Computed values

Compound & Space group & System & Theory & Remark & Result \\
\hline
Cu & Fm-3m & Al on Cu's site at the 1/2⟨110⟩ 60° dislocation, Burgers vector 1/2⟨110⟩, line along ⟨110⟩, glide plane (111), one defect per 7.6 Å of line & RPBE on PBEsol geometries & the same calculation in r2SCAN missed its lab check & segregation energy to the dislocation, sign chosen so that positive means attraction 0.04 eV \\
a Si dangling bond (backed by two Ge and one O) near the interface of HfO2/SiO2 on Si0.75Ge0.25(001) strained to Si & - & 0.4 Å into the Si0.75Ge0.25 from interface 4, the lower (001) face of Si0.75Ge0.25 against SiO2, total charge 0, reaction: Si-H + NH3 → Si-NH2 + H2 & r2SCAN+rVV10 & one path at one site in one model; not checked against measurements & relative energy of the initial configuration (zero: neutral passivated defect alone + gaseous NH$_3$) -1.78 eV; relative energy of the transition structure (zero: neutral passivated defect alone + gaseous NH$_3$) 0.98 eV \\
InGaZnO$_4$ (IGZO) & #10 & antisite Zn on the Ga sublattice neighboring an Al-for-Ga substitution, Ga and Zn ordered in rows, charge 0, spin 1/2, about Cs symmetry, nucleus: In with 6 O at 2.15 to 2.27 Å, 3.12 Å from the atom with the most spin & PBEsol on HSE06 geometries & the isotropic part lacks core polarization & Fermi contact hyperfine parameter a of ¹¹⁵In -20.7 MHz; axial hyperfine parameter b for indium-115 (with A∥ = a + 2b) -0.39 MHz \\
dissociation of SiClCH3* into SiCH3* and Cl* on the Si-terminated TiSi(210) surface (lattice parameters b < c < a) & - & - & harmonic transition-state theory on r2SCAN+rVV10//rev-vdW-DF2 & the same calculation in rev-vdW-DF2 missed its lab check on barriers & log10 of the forward rate coefficient in s⁻¹ at 200 °C 10.0; log10 of the forward rate coefficient in s⁻¹ at 300 °C 10.5; log10 of the forward rate coefficient in s⁻¹ at 400 °C 10.8; log10 k$_b$ (s⁻¹ per site, unit coverages) at 300 °C 12.2 \\
overlayer of F atoms on the mixed Si/Ti termination of C54-type TiSi$_2$(131) (axes chosen so that a < b < c) & - & 1.11 nm² of surface per periodic cell & harmonic free energies on RPBE//rev-vdW-DF2 & not checked against measurements; rough, and ignores reactions; a lower bound, as no denser layer was counted & thermodynamic equilibrium coverage (T = 200 °C, p = 10 Pa F$_2$) 18.1 per nm²; thermodynamic equilibrium coverage (T = 300 °C, p = 10 Pa F$_2$) 18.1 per nm²; thermodynamic equilibrium coverage (T = 400 °C, p = 10 Pa F$_2$) 18.1 per nm² \\
AlSb (aluminum antimonide) & - & Ni in an interstitial position, N$_{defect}$ = 1E+20 cm-3, zero defect charge & HSE06 (partly with r2SCAN force constants) + T-matrix and Boltzmann transport & the same calculation in r2SCAN missed its lab check & average inverse phonon lifetime due to defects at 0.5 THz 0.029 ns⁻¹; average inverse phonon lifetime due to defects at 1 THz 0.77 ns⁻¹; average inverse phonon lifetime due to defects at 1.5 THz 12 ns⁻¹; average inverse phonon lifetime due to defects at 2 THz 53 ns⁻¹; average inverse phonon lifetime due to defects at 3 THz 51 ns⁻¹ \\
SiO$_2$ in non-crystalline form & - & reaction Si-O + HCl → Si-Cl + H-O of one molecule with one Si-O bond, one bond chosen as representative, 1.62 Å long, coordination 4 O at the attacked Si and 2 Si at the leaving O, angle at that O 140° & transition-state theory on r2SCAN+rVV10 & not checked against measurements; a learned potential made the glass; the attacked bond doesn't fully break; no tunnelling or back reaction & pre-exponential factor including the ZPE term at 900 °C (log10 of the value in s⁻¹) 10.6 \\
gas-phase dissociation In(MeCp)Me → InMe + MeCp & - & - & PBE0-D3(BJ)//ωB97X-D3(BJ) & not checked against measurements & D_0 1.12 eV \\
single Ga atom on freestanding pristine monolayer 1T-SnS$_2$ & - & - & rev-vdW-DF2 on r2SCAN+rVV10 geometries & not checked against measurements & trans-sheet penetration energy barrier measured from the deepest adsorption or binding site 3.47 eV \\
the Σ3 (22-1)/(001)[1-10] asymmetric tilt grain boundary in fcc Al & - & - & r2SCAN + Landauer transport & this method missed its lab check & area-specific resistance 0.240 fΩ m²; mean reflection coefficient for electrons arriving from the (22$\bar{1}$) grain 22.9 %; mean reflection coefficient for electrons arriving from the (001) grain 28.0 %; Landauer conductance per unit area 1.059 ×10¹⁵ S/m² \\
β-silicon nitride & #176 & C in an interstitial position, charge -1, spin 1/2, about Cs symmetry, nucleus: Si with 3 N at 1.72 to 1.74 Å and 1 C at 1.85 Å, 2.52 Å from the atom with the most spin, mean of 2 alike & PBEsol on HSE06 geometries & the isotropic part lacks core polarization & isotropic HFCC of ²⁹Si -104 MHz; axial spin-dipolar term b of the ²⁹Si A-tensor (A∥ = a$_{iso}$ + 2b) -5.14 MHz \\
the gas-phase dissociative electron attachment e⁻ + Rh(thd)(CO) → Rh(CO) + thd⁻ & - & thd: 2,2,6,6-tetramethyl-3,5-heptanedionato & r2SCAN-D4//ωB97X-D3(BJ) & not checked against measurements & thermodynamic energy threshold E$_{thr}$ at 0 K 0.97 eV \\
gas-phase reaction LaCp2(SiH3) → LaCp2 + SiH3 & - & - & ωB97M-V//PBE0-D3(BJ) & not checked against measurements & DH_298 (bond dissociation enthalpy) 263.4 kJ mol⁻¹; Gibbs free energy of reaction at 298 K and 1 bar 223 kJ mol⁻¹; Gibbs free energy of reaction at 500 K and 1 bar 194 kJ mol⁻¹; Gibbs free energy of reaction at 700 K and 1 bar 166 kJ mol⁻¹ \\
bare Si(001)-(2×1) surface with rebonded SB steps & - & reaction Si2H6(g) → Si2H5* + H* (dissociative adsorption) at two neighbouring rebonded atoms at a step's foot (bare Si and bare Si), cell cross-section 4.73 nm² parallel to the surface & rev-vdW-DF2//r2SCAN+rVV10 & r2SCAN+rVV10 missed its lab check on barriers; the steps were kept buckled, though a level form with spins is lower in some methods & transition-state energy relative to the separated reactants -0.46 eV \\
SiH$_2$Cl$_2$ adsorbed on Ru(0001) precovered with 1 ML H in fcc hollows & - & associative (non-dissociative) adsorption at 0.99 nm⁻² & rev-vdW-DF2 & not checked against measurements & adsorption energy (negative if bound) -0.32 eV \\
monoclinic ZrO$_2$(001) with a bridging hydroxyl coverage of 7.5 OH/nm² & - & reaction O-H* + Ti(OiPr)4 → O-Ti(OiPr)3* + iPrOH (first ligand exchange), cell cross-section 1.07 nm² parallel to the surface & ωB97M-V//r2SCAN+rVV10 & r2SCAN+rVV10 missed its lab check on barriers & E$_a$,overall incl. desorption (largest energy increase from any state to a later one) 1.47 eV \\
dipolar dissociation (DD) channel e⁻ + H$_2$CS → H⁻ + [HCS]⁺ + e⁻ (gas phase) & - & - & PBE0-D3(BJ)//ωB97X-D3(BJ) & not checked against measurements & thermodynamic energy threshold E$_{thr}$ at 0 K 11.04 eV \\
gas-phase reaction Si2H6 → SiH3 + SiH3 & - & - & PBE0-D3(BJ) & - & DH_298 (bond dissociation enthalpy) 311.1 kJ mol⁻¹; ΔS$_{rxn}$ at 298 K and 1 bar 160 J/(mol K) \\
Si₂Ge≡Si• centre near the interface of SiO$_2$ on Si$_{0.5}$Ge$_{0.5}$(001) pseudomorphically strained to Si & - & 0.8 Å into the Si0.5Ge0.5 from interface 2, total charge 0, reaction: Si• + H2O → Si-OH + H & HISS + transition-state theory with a kT/h prefactor & one path at one site in one model; the bonds that change differ from those named; the released atom ends up bonded, not free; an end point may not be fully relaxed; not checked against measurements & log10 k$_f$ (k$_f$ in s⁻¹, ZPE-corrected) at 125 °C 0.4; log10 k$_f$ (k$_f$ in s⁻¹, ZPE-corrected) at 400 °C 5.7; decadic logarithm of the ZPVE-corrected rate constant of the reverse reaction in s⁻¹ at 125 °C -7.0; decadic logarithm of the ZPVE-corrected rate constant of the reverse reaction in s⁻¹ at 400 °C 1.4 \\
CH2CHCH2O adsorbed on Co(0001) & - & - & rev-vdW-DF2 & this method missed its lab check & formation energy relative to CH$_4$(g), H$_2$O(g) and H$_2$(g) 2.36 eV \\
aqueous cleavage of the Ge-O bond of GeF3-OSiH3 (a cluster model of SiGe's oxide) by H2O2 (keeping its O-O bond) & - & with 3 extra explicit water molecules and 1 M etchant, via an associative route & ωB97M-V/C-PCM//B3LYP-D4 & this method missed its lab check; in ωB97M-V/SMD it lies below a neighboring minimum, so is no barrier from that side & Gibbs free energy of TS3 (H transfer) relative to the separated reactants at 25 °C -11.1 kJ mol⁻¹ \\
monolayer of GeS isostructural with SnS & - & in a form with no polar shift, on the polar form's lattice & GGA-PBEsol & not checked against measurements & energy referenced to the polar state 99.54 meV per 4-atom cell \\
gas-phase reaction SiH2(NMe2)2 → SiH3(NMe2) + MeN=CH2 & - & - & r2SCAN-D4//PBE0-D3(BJ) & not checked against measurements & one-step activation enthalpy at 298 K 272.0 kJ mol⁻¹ \\
ZrF$_4$ (bulk) & C2/c & etch reaction ZrF4(s) + 4 HCl(g) → ZrCl4(g) + 4 HF(g) & rev-vdW-DF2//r2SCAN+rVV10 & only r2SCAN+rVV10 has a lab check's verdict & overall reaction energy, normalized per atom removed 2.78 eV \\